Calculated properties

1. heavily oxygen-doped BAs (F-43m, 2.3×10²¹ dopant atoms/cm³ on 6.25% of the arsenic sites), neutral dopants in a periodic supercell, undoped r2SCAN lattice parameters, C2v site symmetry, without SOC: LAK on r2SCAN geometries (remark: not checked against measurements; the valence band edge is ill-defined) shift on doping of the fourth-lowest level into which the valence band edge splits (majority spin) 1.080 eV, spectral weight of the fourth-lowest level into which the valence band edge splits (majority spin) 15 %
2. InGaZnO4:Ge (R3m, 25% substitution on the Zn site, [Ge] = 3.1×10²¹ cm⁻³), crystal with separate Ga and Zn layers, neutral dopants in a periodic supercell, undoped r2SCAN lattice parameters, Cs site symmetry, without SOC: HSE06 on r2SCAN geometries (remark: not checked against measurements; the host is distorted throughout the cell; the valence band edge is ill-defined) shift on doping of the fourth-lowest level into which the valence band edge splits 1.476 eV, spectral weight of the fourth-lowest level into which the valence band edge splits 9 %